Simulation summary

Crystal & Space group & Theory & Result \\
\hline
tetragonal RhPt12Cu3 & P4/mmm & r2SCAN & enthalpy of formation -0.11 eV atom⁻¹ \\
K2Na4Fe2O5 & P42/mnm & r2SCAN+U shifted to the HSE06 gap & long-wavelength index of refraction 1.77; optical permittivity ε_opt 3.13; index of refraction at 589 nm 1.84; birefringence in the long-wavelength limit 0.017; optical anisotropy Δn (589 nm) 0.034; Abbe no. 14 \\